DFT results

1. La₂Rh₂Zn [Immm]: r²SCAN resistivity times mean free path along worst axis 16.1 ×10⁻¹⁶ Ω m²
2. Sc2ZrFeCu2Al3 [Amm2]: r²SCAN resistivity times mean free path along worst axis 32.5 ×10⁻¹⁶ Ω m²
3. Y₄RuPd₂ [R-3m]: r²SCAN resistivity times mean free path along worst axis 18.3 ×10⁻¹⁶ Ω m²
4. LaRh₂SnGe [P4/nmm]: r²SCAN resistivity times mean free path along worst axis 26.3 ×10⁻¹⁶ Ω m²
5. Mn₃RhAs₄ [P2/m]: r²SCAN resistivity times mean free path along worst axis 20.8 ×10⁻¹⁶ Ω m², spin polarisation of current 83 %
6. Ti₄Cr₉ [R-3m]: r²SCAN resistivity times mean free path along worst axis 37.8 ×10⁻¹⁶ Ω m²
7. EuPt₂H₆ [P4/mmm]: r²SCAN resistivity times mean free path along worst axis 13.0 ×10⁻¹⁶ Ω m²
8. Ca2CoFeO6 [P-1]: r2SCAN+U resistivity times mean free path along worst axis 451 ×10⁻¹⁶ Ω m², spin polarisation of current 100 %
9. MgPd7Sb2 [I4/mmm]: r²SCAN resistivity times mean free path along worst axis 17.9 ×10⁻¹⁶ Ω m²
10. TiAl [I4₁/amd]: r²SCAN resistivity times mean free path along worst axis 25.8 ×10⁻¹⁶ Ω m²
11. TiV3Al2 [P4/nmm]: r²SCAN resistivity times mean free path along worst axis 360 ×10⁻¹⁶ Ω m²
12. SrIr₂Si₂ [P4/nmm]: r²SCAN resistivity times mean free path along worst axis 58.9 ×10⁻¹⁶ Ω m²